Simulation summary

VTi2Si3C6 in P3m1 (at 6 GPa) was studied in HSE06 hybrid DFT, where its theoretical band gap equals 0.00 eV. Within HSE06 hybrid DFT, Ba2SO in Pnnm, no. 58 is found to have a theoretical band gap of 3.15 eV.